Calculated properties

ordered Mg0.75Hg0.25S (space group #215), +2% biaxial strain in the (110) plane; r2SCAN; calculated density: 3.481 g/cm3; ⟨dNN⟩: 2.477 Å; minimum first-shell distance around S: 2.462 Å; longest S–neighbour distance in the first coordination sphere: 2.584 Å; out-of-plane strain normal to (110): -1.764 %
Sc4In2GaN7 (space group R3m); r2SCAN; calculated density: 5.979 g/cm3; ⟨dNN⟩: 2.236 Å; lattice constant a: 3.199 Å; cell parameter along the c axis: 54.25 Å; mean Ga-site bond distance (CN = 6): 2.186 Å
tin disulfide (space group #122); r2SCAN; calculated density: 3.497 g/cm3; ⟨dNN⟩: 2.411 Å; lattice constant a: 5.924 Å; cell parameter along the c axis: 9.895 Å; mean S–neighbor distance (2 nearest neighbors): 2.411 Å [measured: SnS2 (berndtite, P-3m1): density = 4.5 g/cm³ (synthetic)]
Mg2Cd2ZnSe5 (magnesium cadmium zinc selenide) (space group #44); r2SCAN; calculated density: 4.594 g/cm3; ⟨dNN⟩: 2.559 Å; lattice constant a: 4.210 Å; lattice parameter b: 4.214 Å; cell parameter along the c axis: 29.90 Å; mean Se-site bond distance (CN = 4): 2.584 Å